First-principles data

With r2SCAN, we obtain for KNaRuF$_{6}$ (No. 163) an electron density-of-states effective mass of 15 m_0, an effective density of states in the conduction band at 300 K of 1.4e+21 cm⁻³, a separation between the lowest conduction band and the next one of the same spin of 0.00 eV, a separation between the spin-up and spin-down conduction band minima of 1.91 eV, a hole density-of-states effective mass of 16 m_0 and a 300 K effective density of valence-band states N$_{V}$ of 1.5e+21 cm⁻³.
With r2SCAN, we obtain for TiW (No. 59) a Fermi-level density of states of 0.98 per eV per atom.
Calculations on LuVO3 (Pnma) with r2SCAN+U yield an elastic modulus c$_{44}$ of 80.5 GPa, an elastic modulus c$_{55}$ of 101 GPa and an elastic modulus c$_{66}$ of 114 GPa.
Calculations on HgC$_{3}$NH$_{4}$Br$_{2}$ (No. 2) with r2SCAN+rVV10 yield a principal EFG component V$_{zz}$ at the N site of -8.31 ×10²¹ V/m², a η$_{Q}$(N) of 0.44, an absolute value of the nuclear quadrupole coupling constant of nitrogen of 4.10 MHz and a maximum nitrogen nuclear quadrupole resonance (NQR) frequency of 3.53 MHz.